PBE0-D3(BJ)/SMD//B3LYP-D4 gives the aqueous cleavage of the Ge-O bond of Ge(GeH3)3-OH (a cluster model of germanium) by HF2⁻ (plus 3 explicit H2O, etchant conc. 1 M, proceeding associatively) (remark: this method missed its lab check; the change with temperature is unreliable) a log10 of the Eyring rate constant per bond (s⁻¹) at 80 °C and 1 M etchant of 2.7.
r2SCAN-D4/SMD//B3LYP-D4 gives the cleavage of the Si-N bond in Si(NHSiH3)2(OH)-NHSiH3 (Si3N4 cluster model) by aqueous HF in the presence of HCl (associative reaction path, 1 M etchant as a preformed complex, 3 added explicit waters) (remark: this method missed its lab check; the change with temperature is unreliable; ωB97M-V's Si-N barriers are far below those from measured etch rates) a log₁₀(k_TST/s⁻¹) per bond (80 °C, [preassociated etchant] = 1 M) of 6.7.
ωB97M-V/C-PCM//B3LYP-D4 predicts that Si(SiH3)2(OH)–GeH3 + H2O (aqueous Si–Ge cleavage, SiGe cluster model) (in neat water with 3 additional explicit waters, direct route without adduct formation) (remark: this method missed its lab check; the change with temperature is unreliable; ωB97M-V's barriers for Ge and SiGe are far above those from measured etch rates) has a log10 of the Eyring rate constant per bond (s⁻¹) in pure water at 80 °C of -0.4 and a log10 of the Eyring rate constant per bond (s⁻¹) in pure water at 160 °C of 0.6.
PBE0-D3(BJ)/SMD//B3LYP-D4 predicts that the cleavage of the Ge–Ge bond in GeH(OH)2-GeH3 (Ge cluster model) by HF in aqueous solution (plus 3 explicit H2O, etchant conc. 1 M, proceeding associatively) (remark: this method missed its lab check; the change with temperature is unreliable; ωB97M-V's barriers for Ge and SiGe are far above those from measured etch rates) has a log10 of the Eyring rate constant per bond (s⁻¹) at 80 °C and 1 M etchant of -9.4.